Simulation summary

Q: What does PBEsol on HSE06 geometries give for Ga on Mg's site next to a vacancy of Mg in MgO (Fm-3m) (charge 0, spin 1/2, about Cs symmetry, nucleus: O with 6 Mg at 2.08 to 2.14 Å, 2.93 Å from the atom with the most spin) (remark: HSE06, which gave the structure, may spread the hole too far)?
A: The Fermi contact hyperfine coupling a_iso of ¹⁷O is -1.70 MHz, the anisotropic ¹⁷O hyperfine coupling constant b (A∥ = a + 2b) is -7.02 MHz, the ¹⁷O quadrupole coupling constant is -0.83 MHz and the ∫(ρ↑ − ρ↓) dV over the atom's Voronoi cell is 0.044 electrons.